{"formula": "C11b MoSi2(110) / about 10 Å of melt-quenched TiN / C11b MoSi2(110) junction", "case": "most stable of 3 small samples, stacking sequence given bottom to top, close-packed rows aligned", "xc": "r²SCAN", "remark": "this method missed its lab check; a learned potential made the glass", "minimum rigid work of separation over all cuts [J m-2]": 2.63, "W_sep (relaxed) at the weakest rigid cut [J m-2]": 1.45, "rigid work of separation (between the lower MoSi2 and the TiN) [J/m²]": 3.50, "rigid work of separation (between the TiN and the upper MoSi2) [J/m²]": 2.63}